{"formula": "α-cristobalite SiO2(101) with 4.9 single silanols per nm²", "case": "band of the skeletal bend at CH bonded to two C and Ru (mixed with the bend of CH bonded to two C and Ru; skeletal bend at Ru bonded to five C and two O; the higher in wavenumber of 2 such; one mode per cell) at the reacting site before the step O-Ru(EtCp)* + N2H4 → O-Ru(NHNH2)* + EtCpH (earlier: Ru(EtCp)(dmpd) binds at O-H and loses dmpd as Hdmpd; dmpd = 2,4-dimethylpentadienyl), 1.6 nm² cell", "xc": "PBEsol", "remark": "not checked against measurements; another conformer than in r2SCAN+rVV10", "infrared intensity (per cell, field normal to the surface) [km/mol]": 0.1}